First-principles data

When tetragonal CrTiCN(110) in P4/mmm, tetragonal (d_slab = 4.2 Å) is calculated with PBE (remark: doubtful), the density of states within about 0.2 eV of the Fermi level is 0.866 states/eV per atom. When As substituting for Ge (next to 4 Si) in SnSi2Ge3 in P3m1 (1 in 12) is calculated with PBEsol (remark: doubtful: it includes the strain energy of another functional's geometry), the substitution energy is 0.45 eV. We ran PBE on Ge substituting for Al in C15 CaAl2 in Fd-3m (1 in 16) and found that its substitution energy is -0.24 eV. When a neutral Se vacancy (2-fold site) in Sb2Se3 in Pnma (40-atom cell, Sb-rich) is calculated with PBE+D3 (remark: doubtful: it includes the strain energy of another functional's geometry), the defect formation energy is 1.01 eV. When a neutral nitrogen interstitial defect (N_{i}) in orthorhombic WMo in Cmme, orthorhombic (-1.6% biaxial strain in the (001) plane (cubic {110}), 36-atom supercell, W-rich conditions) is calculated with PBEsol (remark: doubtful), the defect formation energy is 1.01 eV. When T′-phase La2CuO4(100) (d_slab = 10.0 Å) is calculated with PBE, the density of states within about 0.2 eV of the Fermi level is 0.195 states/eV per atom. We ran r²SCAN+D3(BJ) on a 2D sheet of trigonal HfPt2S6 in P-31m, trigonal (1 monolayer) and found that its computed smallest direct gap is 1.795 eV. We ran PBEsol on trigonal B2AsSb(11-20) in P3m1, trigonal (d_slab = 5.3 Å) (remark: doubtful: it includes the strain energy of another functional's geometry) and found that its surface energy is 1.21 J/m2. We ran PBE on a (001) surface slab of GeO2 (thickness ≈ 11 Å, Se substituted for the outermost O) and found that its mean distance to the nearest neighbour is 1.813 Å, its height between the outermost atoms is 12.12 Å and its distance from a replaced site to the nearest atom of the rest of the film is 2.166 Å. When a lithium dopant on a cadmium site (LiCd) (site 4 of 6) in trigonal Cd6S5Te in P3m1, trigonal (16.7% Li-doped) is calculated with PBE+D3(BJ) (remark: doubtful), the net spin moment of the cell is 0.469 μB and the largest spin moment on one atom is 0.261 μB. We ran LDA on a titanium dopant on a niobium site (TiNb) in lithium niobite (LiNbO2) (25% Ti-doped) (remark: doubtful: the moment doesn't fit the electron count, so bands are partly filled on this k-mesh) and found that its net spin moment of the cell is 0.724 μB and its largest spin moment on one atom is 0.474 μB. We ran r2SCAN on rhombohedral GeTe(11-20) (d_slab = 6.2 Å) (remark: doubtful: it includes the strain energy of another functional's geometry) and found that its surface energy is 0.36 J/m2. We ran LDA on tetragonal Ti3Hf2C2N3 in I4/mmm, tetragonal (remark: doubtful: it includes the strain energy of another functional's geometry) and found that its energy of formation is -1.79 eV/atom. We ran PBE+D3(BJ) on GeBi2I2 in R-3m and found that its lattice constant a is 4.302 Å, its lattice constant c is 31.37 Å, its density is 7.375 g/cm³, its mean distance to the nearest neighbour is 3.058 Å and its mean spacing of the layers is 10.46 Å. We ran MACE-MPA-0+D3(BJ) (machine-learned potential) on a neutral Li interstitial in Ga5BAs6 in P3m1 (48-atom cell, from the pure elements) and found that its defect formation energy is -0.90 eV. When a gallium dopant on a silicon site (GaSi) in tetragonal MoGeSi in I4mm, tetragonal (substitution level 1/9) is calculated with PBEsol, the substitution energy is 0.51 eV. When tetragonal TiHfCN in P4/mmm, tetragonal is calculated with PBE, the energy of formation is -1.37 eV/atom. We ran LDA on vacancy-ordered double perovskite K2PtBr6(111) (d_slab = 11.5 Å) and found that its surface energy is 0.12 J/m2. When monoclinic CuIn2 in C2/m, monoclinic is calculated with PBE, the shortest distance between two atoms is 2.721 Å. When rock-salt PbSe(110) in Fm-3m, cubic (d_slab = 17.5 Å) is calculated with r2SCAN, the electron affinity is 3.85 eV. When PbSe (Fm-3m) is measured, the electron affinity is 4.2 eV. When an aluminum dopant on a scandium site (AlSc) (site 3 of 3) in trigonal YSc5N6 in P-3m1, trigonal (substitution level 1/15) is calculated with PBEsol, the density of states within about 0.4 eV of the Fermi level is 0.038 states/eV per atom. We ran LDA on rhombohedral PbCdTe2(10-10) in R-3m, rhombohedral (d_slab = 7.8 Å) and found that its computed smallest direct gap is 0.719 eV. When a neutral aluminum vacancy (VAl) (4-fold site) in tetragonal SrAl4 in I4/mmm, tetragonal (periodic cell with 25 atoms) is calculated with PBE, the mean outward shift of the defect site's first shell of neighbours is -0.263 Å and the largest shift of a host atom is 0.263 Å. When a neutral palladium vacancy (VPd) in MnP-type PdSi (32-atom cell, Pd-rich growth conditions) is calculated with PBE, the defect formation energy is 2.02 eV. We ran LDA on a sheet of ZrTiTe4 in P2/m (1 layer) (remark: doubtful: the k-mesh, or the interpolation on it, may be too coarse) and found that its density of states within about 0.2 eV of the Fermi level is 0.345 states/eV per atom. We ran HSE06 on Zn15InS16 in P3m1 (remark: doubtful) and found that its largest spin moment on one atom is 0.164 μB. When Mg3ZnS3Te in Amm2 is calculated with MACE-MPA-0 (machine-learned potential), the energy of formation is -1.12 eV/atom. We ran PBEsol on NaLiNb2O6 in R3 and found that its shear modulus (Hill average) is 56.65 GPa, its Young's modulus (Hill average) is 144.1 GPa, its energy of mixing from LiNbO3 and NaNbO3 in the R3c structure is 16.66 meV/atom, its Poisson's ratio (Hill average) is 0.272, its longitudinal speed of sound in a polycrystal is 6.292 km/s and its transverse speed of sound in a polycrystal is 3.523 km/s. When a 2D sheet of monoclinic BiSbSe2Te in C2/m, monoclinic (1 monolayer) is calculated with PBE+D3(BJ), the energy of formation is -0.17 eV/atom. When a sheet of InTe in R3m (2 layers) is calculated with vdW-DF-cx (remark: doubtful), the electron affinity is 4.23 eV. We ran PBE+D3(BJ) on a phosphorus dopant on a sulfur site (PS) in orthorhombic SiS2 in Ibam, orthorhombic (substitution level 1/24) and found that its net spin moment of the cell is 1 μB and its largest spin moment on one atom is 0.313 μB. We ran PBE on orthorhombic GaAlN2(010) in Pmc21, orthorhombic (d_slab = 16.5 Å) and found that its ionization energy is 5.76 eV.